Computed values

Within HSE06 on r2SCAN+rVV10 geometries, a slab model of the orthorhombic Pca21 Hf₀.₅Zr₀.₅O₂ (001) surface (free-standing, 4 cation layers) (c-axis bulk polarization, alternating hafnium and zirconium planes, uncovered surfaces, face polarity assigned as cut) (remark: not checked against measurements) is found to have an energy of the crystal that it was cut from relative to the bulk monoclinic (P21/c) phase of 67.1 meV per cation. Within one-shot HSE06 on r2SCAN+rVV10 orbitals and geometries, an unsupported (210) nanosheet comprising 3 cationic layers of antipolar Pbca-ZrO₂ (clean slab, indexed to a 10.1 × 5.3 × 5.1 Å bulk cell) (remark: not checked against measurements) is found to have an energy of the crystal that it was cut from relative to the bulk monoclinic (P21/c) phase of 54.5 meV per cation. a substrate-free HfO₂ film 8 cation layers thick, cut parallel to the (112) plane of the tetragonal P42/nmc crystal (indexed with a = 3.6 Å, b = 3.6 Å, c = 5.2 Å, (2×1) surface cell, unpassivated) was studied in LDA on r2SCAN+rVV10 geometries (remark: not checked against measurements), where its energy of the crystal that it was cut from relative to the bulk monoclinic (P21/c) phase equals 114.6 meV per cation.